Calculated properties

At the r²SCAN level, Cu<sub>3</sub>GeSe<sub>4</sub>(213) surface (space group #121) shows a surface energy of 0.5 J/m2.
At the r2SCAN+rVV10 level, NbSeOF<sub>7</sub>(100) surface (space group #62) shows a surface energy of 0.1 J/m2.